HSE predicts that a neutral Pd vacancy in Y2IrPdC (P4/mmm) (40-atom cell) has an average DOS within approximately ±0.4 eV of the Fermi level of 0.340 states/eV per atom.